First-principles data

Crystal	Symmetry	Theory	Volume per atom [Å3/atom]
intermetallic LaAu2ZnAl	No. 22	DFT-PBEsol	20.5